{"formula": "Ru(EtCp)2 adsorbed on bare cubic TaN(100), distorted", "case": "coverage 0.65 per nm², intact", "xc": "vdW-DF2", "remark": "partly dissociated, with a bond stretched by over 18%; the thin slab distorts; the surface is metastable, as it has a lower form; a bond of the surface opens", "length of the shortest adsorbate-to-surface Ru-Ta bond [Å]": 2.31}